Within LDA, a neutral Ga-site vacancy (VGa) (next to 2 Ga, 2 Hf and 5 Zr) in ordered Hf0.5Zr0.5Ga in #5 (32-atom supercell, referenced to the pure elements) (remark: doubtful: it includes the strain energy of another functional's geometry) is found to have a formation energy of 3.42 eV.